Computed values

LiMnF4 (P2_1/c, #14) | r²SCAN+U | electrons per atom (filled shells, Mn 3d): 4.7 | band centre from the valence band top (filled shells, Mn 3d): -3.70 eV | electrons per atom (filled shells, F 2p): 5.7 | band centre from the valence band top (filled shells, F 2p): -3.81 eV